Computed values

[PET-OMat-S (machine-learned potential)] Hf2ZrTi3Al6 in C2/m: shear modulus (Hill average) = 60.48 GPa, Young's modulus (Hill average) = 152.5 GPa, highest zone-centre vibration of the computed cell = 307.0 cm⁻¹, energy of mixing from HfTiAl2 and ZrTiAl2 in the P4/mmm structure = 0.793 meV/atom, Poisson's ratio (Hill average) = 0.261, longitudinal speed of sound in a polycrystal = 5.620 km/s
[PBEsol+D3] InGaAl2P4 in P-4m2: theoretical band gap = 1.48 eV
[BLYP+D3] BiSbTe3 in P2_1/m: formation energy = -0.13 eV per atom
[r²SCAN] NaBrF2 in P63/mmc, -0.5% uniaxial strain along [0001]: lowest optical phonon at the zone centre (negative if imaginary) = -43.62 cm⁻¹, mean electronic relative permittivity = 2.363, long-wavelength refractive index (mean over directions) = 1.537
[r²SCAN] Cu2InGaSe4 in I-4: mean electronic relative permittivity = 6.843, long-wavelength refractive index (mean over directions) = 2.616
[PBEsol] MnFe2S4 in C2/m: spin polarisation near the Fermi level = 4.55 %
[mBEEF] ZrAuCu4 in F-43m, +1.6% (111) biaxial strain: theoretical band gap = 0.00 eV
[LDA] TiAu2In in Fm-3m: formation energy = -0.38 eV per atom